First-principles data

According to r²SCAN, a Be dopant on a Mg site in rock-salt magnesium oxide has a Bader charge on Be for defect charge state q = 0 of 1.77 e.

According to ωB97M-V//ωB97X-D3(BJ), the gas-phase ion-pair formation e⁻ + Mo(NtBu)(NH2)2 → Mo(NtBu)(NH2)⁺ + NH2⁻ + e⁻ (remark: not checked against measurements; a ground state's spin is unsure) has a thermodynamic threshold (T = 0 K) of 9.41 eV.

At the r2SCAN+rVV10 level, SiH3(NEt2) adsorbed on β-Si3N4(0001) with 6.0 NH2 and 6.0 NH per nm² (not dissociated, surface concentration 0.67E14 cm-2) shows a nearest nonbonded approach of adsorbate Si to surface H of 2.93 Å and a largest Si-N bond length change, adsorbed minus free molecule of -0.011 Å.

At the r2SCAN+rVV10//rev-vdW-DF2 level, SiClI/PtSi(011), Si-terminated, axes b < a < c (remark: the same calculation in rev-vdW-DF2 missed its lab check) shows a ΔEf [HCl(g)/SiH4(g)/HI(g)/H2(g) reference] of -2.38 eV.

At the GGA-PBEsol level, wurtzite Al0.67Sc0.33N co-doped with Zn (2.08% of cation sites) and Si (2.08% of cation sites) (fully relaxed, single Al30Sc16SiZnN48 SQS) shows a stiffened longitudinal acoustic velocity along c of 8.42 km/s.

At the r²SCAN level, B substituted on the Si site in the B20 CoSi(001)/O-terminated low-quartz SiO2(0001) coincidence interface (areal solute density 1/1.54 nm⁻², commensurate 8:7 surface cells, θ = 0°, ε(SiO2) = 2.9%, 1.8%) (remark: not checked against measurements; an idealized interface, with no sites tried inside the SiO2; the partner has distorted; the host has moments that may be an artifact; the interface was relaxed in a higher electronic state; the conductor would break within itself first; the fracture surfaces are metastable; the bare oxygen-rich face may have a lower form) shows a free-surface segregation energy from a substitutional site in bulk CoSi (negative if bound), solute on the CoSi fracture surface of -1.45 eV.

At the HSE level, an interstitial Fe atom in c-silicon (charge 0, spin 1, about Td symmetry, nucleus: Si with 4 Si at 2.34 to 2.36 Å, 4.74 Å from the atom with the most spin, mean of 4 alike) (remark: the isotropic part lacks core polarization) shows a weakest principal silicon-29 hyperfine coupling of 4.62 MHz, a middle principal silicon-29 HFC value by magnitude of 6.01 MHz and a ²⁹Si HF tensor principal value Aii (largest in magnitude) of 6.01 MHz.

At the transition-state theory on optB88-vdW//r2SCAN+rVV10 level, tricarbonyl(trimethylenemethane)ruthenium adsorbed on a full inhibitor layer of methanesulfonic acid (bound by MeSO3H → CH3SO3* + ½ H2; 5.4 per nm²), less one molecule per cell, on clean (111) surface of copper (1.48 nm² of surface per supercell) (remark: not checked against measurements; the reference layer relaxed to a lower form; with estimated vibrations) shows a kB T² d ln k_des/dT for molecular desorption at 250 °C of 0.64 eV, a log10 k_des (k_des in s⁻¹) for desorption of the intact molecule at 150 °C of 10.0, a log10 k_des (k_des in s⁻¹) for desorption of the intact molecule at 250 °C of 11.4 and a log10 k_des (k_des in s⁻¹) for desorption of the intact molecule at 350 °C of 12.4.

At the r2SCAN+rVV10 level, the reaction Ru(EtCp)2 → C14H17Ru* + H* (by C-H scission; Ru(EtCp)2 = bis(ethylcyclopentadienyl)ruthenium) at a full inhibitor layer of bis(dimethylamino)dimethylsilane (bound by SiMe2(NMe2)2 → SiC6H17N2* + ½ H2; 0.7 per nm²) on bare Co(0001) (1.47 nm² cell) (remark: not checked against measurements; no path to this product was searched; the inhibitors move aside, over an unknown barrier) shows a ΔE, separated reactants → adsorbed products of -2.18 eV.

According to harmonic transition-state theory on rev-vdW-DF2, CCHCHCCHC(ads) → CCHCHC(ads) + CHC(ads) on C49-TiSi2(021) (Si termination, a < c < b) (remark: this method missed its lab check on barriers) has a lg(k_fwd/s⁻¹) at 200 °C of 1.1, a lg(k_fwd/s⁻¹) at 300 °C of 3.1, a lg(k_fwd/s⁻¹) at 400 °C of 4.5 and a 300 °C reverse rate constant per site at unit coverages, log10(k/s⁻¹) of 5.7.

At the transition-state theory on optB88-vdW//r2SCAN+rVV10 level, the reaction O-H* + Ru(PhEt)(Et-chd) → O-Ru(PhEt)(Et-chd·H)* (Ru(PhEt)(Et-chd) = (1-ethyl-1,4-cyclohexadiene)(ethylbenzene)ruthenium) at a full inhibitor layer of acetic acid (bound by AcOH + OH* → C2H3O2* + H2O; 0.7 per nm²) on methylated a-SiO2 slab modeling SiOCH, bearing 2.8 Si-CH3 groups and 1.4 OH groups per nm² (at a gas pressure of 10 Pa, in a 1.45 nm² simulation cell) (remark: not checked against measurements; one patch of a glass that a learned potential made; the slab may have a lower form; with estimated vibrations) shows a decadic logarithm of the reverse reaction rate constant, k in s⁻¹, at 250 °C of 5.1.

At the r2SCAN+rVV10 with PBEsol's Born charges and ε∞ level, Ce-doped rutile TiO2 (4 Ce replacing Ti in 8 formula units) (one quasi-random cell, stress-free, space group P1, the ideal rutile cell's axes a ≤ b, single domain at 0 K and fixed strain) (remark: this method missed its lab check; the rutile cell is partly reconstructed; the cell is polar, so this may be a frozen ferroelectric's response; undoped rutile TiO2 comes out much too soft) shows a secant permittivity along c between ±1 MV/cm of 40.0, a field-induced polarisation along c at 1 MV/cm, stiffer sense of 3.42 μC cm⁻², a volumetric energy density stored at a c-axis bias of 1 MV/cm of the stiffer polarity of 1.70 J/cm³, a P(1 MV/cm) − P(0) along c in the softer sense of 3.48 μC cm⁻² and a stored energy density at 1 MV/cm along c (softer field polarity) of 1.75 J/cm³.

At the ωB97M-V without VV10//ωB97X-D3(BJ) level, gaseous WCl5(NHMe2) (name: pentachloro(dimethylamine)tungsten) shows a μ_tot of 5.55 D.

According to HSE06 on r2SCAN+rVV10 geometries, 180° domain wall on (010) in ferroelectric orthorhombic Pca2_1 Hf0.5Zr0.5O2 with Al substituted for Hf at the wall (with the tetragonal pattern kept and the polar layers in register, cations ordered in planes that alternate along c, at +1% biaxial strain across the polar axis, charge -1, defect at (0, 0, 0) of the non-polar parent's cell, one defect per 53 Å² of wall, wall moving with oxygen staying in its cation tetrahedron) (remark: not checked against measurements) has an activation energy for motion of an equal area of pristine domain wall of 0.206 eV.

At the CCSD(T)//ωB97X-D3(BJ) level, the gas-phase EI fragmentation TiH2Cl + e⁻ → [TiH2]⁺ (rearrangement ion) + Cl + 2e⁻ (remark: not checked against measurements) shows a thermodynamic threshold (T = 0 K) of 11.95 eV.

According to HSE06 on r2SCAN geometries, an O atom (bonded to 2 In, 1 Ga and 1 Zn at 1.93 to 2.27 Å) in non-crystalline In–Ga–Zn oxide with [In]:[Ga]:[Zn] = 2:1:3 (melt-quench model no. 1, without defects) (remark: such values missed their lab check; a learned potential made the glass) has a C_Q(¹⁷O) of -2.45 MHz.